Simulation summary

We ran PBEsol on europium replacing strontium (14-fold site) in Sr₅Bi₃ (P6₃/mcm, no. 193) (1 in every 20 substituted) and found that its lattice constant a is 9.623 Å, its lattice constant c is 7.367 Å, its mean distance from the doped site to its 14 nearest neighbours is 3.761 Å and its change in volume per atom is -0.782 %.

When LaCu₂SnSb (Cmme, no. 67) is calculated with r2SCAN, the lattice constant a is 6.317 Å, the lattice constant b is 6.327 Å and the lattice constant c is 10.77 Å.

We ran r2SCAN on Sc₄CuC₂Sb (P-6m2, no. 187) and found that its lattice constant a is 3.401 Å and its lattice constant c is 13.48 Å.

When ordered CoSn₀.₅Ge₀.₅ (P2₁/c, no. 14) is calculated with PBEsol, the lattice constant a is 6.820 Å, the lattice constant b is 6.263 Å, the lattice constant c is 5.370 Å, the density is 8.954 g/cm³, the mean distance to the nearest neighbour is 2.369 Å and the β of the conventional cell is 90.11 °.

When W₂Co (I4/mcm, no. 140) is calculated with r2SCAN, the lattice constant a is 5.944 Å, the lattice constant c is 4.745 Å, the density is 16.90 g/cm³, the mean distance to the nearest neighbour is 2.477 Å and the shortest distance between two atoms is 2.373 Å.

We ran r2SCAN on AgSn5 (Cmmm) and found that its lattice constant a is 5.077 Å, its lattice constant b is 14.42 Å, its lattice constant c is 4.201 Å, its density is 7.575 g/cm³, its mean distance to the nearest neighbour is 3.117 Å and its shortest distance between two atoms is 3.025 Å.

When Mn substituting for Fe in WFeCo2 (P4/mmm) (1 in 8) is calculated with r2SCAN, the lattice constant a is 3.627 Å, the lattice constant c is 3.538 Å, the mean distance from the doped site to its 12 nearest neighbours is 2.552 Å and the change in volume per atom is 3.113 %.

We ran r2SCAN on antimony replacing germanium (4-fold site) in Ba₂Au₄ZnGe₃ (P-4m2, no. 115) (with 6.67% antimony) and found that its lattice constant a is 4.653 Å, its lattice constant c is 10.54 Å, its mean distance from the doped site to its 4 nearest neighbours is 2.791 Å and its change in volume per atom is 0.707 %.